First-principles data

Calculations on CH3N(CH2)CH2CH2N(CH3)CH3(a) → CH3N(CH3)CH2CH2NCH3(a) + CH2(a) at the Si-terminated CoSi2(111) surface with RPBE//rev-vdW-DF2 yield an E_TS − E_IS, with the adsorbed reactant as initial state of 0.57 eV.